formula, system, theory, remark, Fermi level above the 4H-SiC VBM at which charge states 0 and -1 have equal formation energy [eV]
one Si atom replacing C in the vicinity of the SiO₂/4H-SiC(112̄0) interface, "0.3 Å into the 4H-SiC from interface 2, at a site bonded to 1 O + 3 Si", HISS, one site in one model; one charge is only metastable; includes a wider rearrangement of the stack; its depth differs with its charge; the same calculation in HSE06 missed its lab check, 4.49